First-principles data

ωB97M-V//PBE0-D3(BJ) gives the gas-phase reaction Si(CH2Ph)(OMe)3 → Si(OMe)3 + CH2Ph a bond-breaking enthalpy at 298 K of 364.4 kJ mol⁻¹, a reaction Gibbs free energy at 298 K and 1 bar of 307 kJ mol⁻¹, a reaction Gibbs free energy at 500 K and 1 bar of 265 kJ mol⁻¹ and a reaction Gibbs free energy at 700 K and 1 bar of 224 kJ mol⁻¹.